DFT results

HSE06 predicts that Sr₂ScSb₂ (#72) has a calculated lowest direct bandgap of 0.76 eV and a calculated E_g^SOC of 0.40 eV.
r2SCAN predicts that Ag₆AuSn (#187) has an absorption cross section per unit volume of a small sphere in water from 400 to 700 nm of 19 μm²/μm³ and an absorption cross section per unit volume of a small sphere in water from 700 to 1350 nm of 2.0 μm²/μm³.
r2SCAN predicts that YMn₉Si₄ (#140) has a nearest-neighbour bond length d(Mn–Si) of 2.37 Å, a nearest-neighbour Mn–Mn distance of 2.39 Å and a nearest-neighbour bond length d(Y–Mn) of 3.28 Å.
r2SCAN gives La5Au2Zn (I4/mcm) a DOS at E_F of 0.99 per eV per atom.
r2SCAN gives La₂Cu₃Ga₅ (#72) an interband imaginary permittivity ε″ at 0.5 eV of 59, an interband imaginary permittivity ε″ at 0.75 eV of 38, an interband imaginary permittivity ε″ at 1 eV of 26, an interband imaginary permittivity ε″ at 1.25 eV of 19, an interband imaginary permittivity ε″ at 1.5 eV of 17 and an interband imaginary permittivity ε″ at 2 eV of 18.
r2SCAN gives Sc₄RuCu₃ (#123) an average interband ε₂ between 800 and 2500 nm of 18.
r2SCAN+U+rVV10 gives Mn(HSO₄)₂·H₂O (#14) a G-modulus of 20.9 GPa, an E of 50.6 GPa, a negative ratio of transverse to axial strain of 0.21, a ρ_calc of 2.74 g/cc, an incompressibility K of 29.0 GPa and a universal anisotropy index A^U of 1.1.
r2SCAN predicts that LaMn₂Si (#160) has a maximum integrated spin magnetization within an atomic sphere of 3.47 Bohr magnetons.